Calculated properties

| compound | symmetry | case | measured | method | remark | result |
|---|---|---|---|---|---|---|
| Mg4IrCu | No. 97 | at 2.5 GPa | - | DFT-r2SCAN | - | lowest q = 0 optical phonon frequency ν_opt (minus sign if imaginary) 100.3 cm^-1 |
| tin monoselenide (SnSe) | No. 42 | at 3 GPa | - | rVV10 | - | longest Se bond length in the first coordination shell 2.992 Å; relative volume change -8.130 % |
| BaCaMg2In2 | P-3m1 | - | - | PET-OMat-S (machine-learned potential) | - | cell volume per atom 31.8 Å³/atom |
| SrLiBi | No. 187 | - | - | PET-OMat-S (machine-learned potential) | without LO-TO splitting | maximum zone-center phonon frequency (no LO-TO splitting) 349 cm^-1 |
| TiZr2 | No. 191 | - | - | DFT-r2SCAN | - | density 6.137 g cm⁻³; avg. NN distance r_NN 2.885 Å; unit cell dimension a 4.884 Å; cell length c 3.016 Å; average Ti-site bond length (14 nearest neighbors) 3.172 Å |
| NbTaW | No. 74 | - | - | MACE-MPA-0 (machine-learned potential) | - | lowest q = 0 optical phonon frequency ν_opt (minus sign if imaginary) 72.59 cm^-1 |
| Na2HgTe2 | No. 139 | - | - | rMGGAC | - | E_onset (α = 10 μm⁻¹) 3.303 eV; reflectance R at λ = 589 nm 16.81 %; n(589 nm) 2.390; Im(ñ) at 589 nm 0.014; n(193 nm) 1.499; Im(ñ) at 193 nm 1.727 |
| La2NiZnC | No. 123 | - | - | DFT-HSE06 | - | cell volume per atom 21.2 Å³/atom |
| CaMg2BiAs | No. 156 | - | - | PET-OMAD-S (machine-learned potential) | - | cell volume per atom 26.1 Å³/atom |
| V2In | No. 139 | (001) biaxial strain, ε = -1% | - | DFT-PBEsol | - | cell volume per atom 15.4 Å³/atom |
| yttrium orthoaluminate (YAlO3) | No. 74 | -3% strain along [100], no Poisson relaxation | - | PET-MAD-S 1.6 (machine-learned potential) | - | strain energy E_s 11.98 meV/atom; σ_uniaxial (tensile > 0) -13.10 GPa |
| Ca2Li2SeTeF2 | P4mm | - | - | vdW-DF3-opt2 | - | formation energy -2.47 eV/atom |
| LuIn2Al | No. 123 | - | - | vdW-DF2 | - | density of states N(E) averaged over approximately E_F ± 0.2 eV 0.422 states/eV per atom; shear modulus (VRH average) 18.83 GPa; E_VRH 49.33 GPa; second-order elastic constant C11 68.32 GPa; second-order elastic constant C12 29.95 GPa; second-order elastic constant C13 31.66 GPa |
| W2MnRu | Fm-3m | - | - | DFT-r2SCAN | - | density of states N(E) averaged over approximately E_F ± 0.2 eV 0.982 states/eV per atom; near-E_F spin polarization 20.87 %; maximum site-projected spin moment 2.443 Bohr magnetons |
| beta-silver(I) selenide | - | - | - | DFT-r2SCAN | without LO-TO splitting | maximum zone-center phonon frequency (no LO-TO splitting) 175 cm^-1 |
| SmYO2Br2 | Imma | +0.5% biaxial strain in the (001) plane | - | HSE06+D3(BJ) | - | net magnetic moment μ 0.83 μ_B/atom |
| NbVRe2 | No. 225 | - | - | MACE-MPA-0 (machine-learned potential) | - | cell volume per atom 15.3 Å³/atom |
| Rb2LiBi | No. 63 | (001) biaxial strain, ε = +1% | - | vdW-DF-C09 | - | lowest q = 0 optical phonon frequency ν_opt (minus sign if imaginary) 41.09 cm^-1 |
| zinc(II) selenide (ZnSe) | - | +1.5% uniaxial deformation along [110] | unstrained ZnSe (cubic, F-43m): density 5.26 g/cm³ | DFT-r2SCAN | - | density 5.241 g cm⁻³; avg. NN distance r_NN 2.454 Å; distance from selenium to the closest atom in its first coordination shell 2.454 Å; longest Se bond length in the first coordination shell 2.463 Å; mean transverse strain ε_trans -0.439 % |
| CaAgRhH6 | F-43m | -1.5% uniaxial strain along [001] | - | vdW-DF2 | - | strain energy E_s 0.492 meV/atom; σ_uniaxial (tensile > 0) -0.868 GPa |
| Au2Sb | No. 225 | - | - | RPA@r²SCAN | - | formation energy 0.18 eV/atom |
| ordered MgSe0.5Te0.5 | No. 123 | - | - | DFT-PBEsol | doubtful | ε_∞ (isotropic average) 7.780; orientationally averaged refractive index in the long-wavelength limit 2.789 |
| alpha-oxygen | - | - | - | rVV10 | - | lowest q = 0 optical phonon frequency ν_opt (minus sign if imaginary) 106.3 cm^-1 |
| K2NiF4-type Ba2ZrO4 | - | at 12 GPa | - | r²SCAN+D3(BJ) | - | calculated min. direct gap 3.817 eV |